Hf2ZrB6 in P6/mmm; DFT (r2SCAN); formation enthalpy -1.1 eV per atom
LiMnO2Rb in No. 115; DFT (r2SCAN); formation enthalpy -1.8 eV per atom